Calculated properties

Crystal; Case; Method; Remark; Areal density of contacts between nitrogen in the film and molybdenum in the electrode [per nm²]; Shortest distance from a film nitrogen atom to an electrode molybdenum atom [Å]; Mean contact distance d(N_film–Mo_electrode) [Å]; Areal density of contacts between scandium in the film and molybdenum in the electrode [per nm²]; Shortest distance from a film scandium atom to an electrode molybdenum atom [Å]; Mean contact distance d(Sc_film–Mo_electrode) [Å]
Mo(110)/wz-Al0.67Sc0.33N(0001)/Mo(110) heterostructure under short-circuit conditions; 8 cation planes thick, ordered alloy with zigzag chains of the rarer cation, bcc Mo strained to fit the film, abrupt single-domain model, with 1 N added for each outermost cation at its top interface, polarized toward the top interface, at the interface that the polarization points toward; r2SCAN+rVV10; not checked against measurements; 33.8; 1.93; 2.07; 10.9; 3.25; 3.54